{"formula": "t-HfO2 (110) slab in vacuum (P42/nmc, 6 cation layers)", "case": "Miller indices referred to a 3.6 × 3.6 × 5.2 Å cell, 1×2 surface cell, clean surfaces, symmetry-constrained", "xc": "r²SCAN+rVV10", "remark": "not checked against measurements; keeps its phase only while its symmetry is held", "surface stress along the cell's 5.04 Å edge (positive if tensile) [N/m]": -0.13, "surface stress perpendicular to the cell's 5.04 Å edge (positive if tensile) [N/m]": 0.89, "magnitude of the shear surface stress along the cell's 5.04 Å edge [N/m]": 0.00}